First-principles data

α-cristobalite SiO2(101) with 4.9 single silanols per nm², band of the antisymmetric deformation of CH3 bonded to Si (4 modes per cell) at the reacting site after the step O-H* + SiMe3(OEt) → O-SiMe2(OEt)* + CH4, 1.6 nm² cell
functional: r2SCAN+rVV10
remark: not checked against measurements; the product may have lower forms
out-of-plane IR intensity per cell: 6.2 km/mol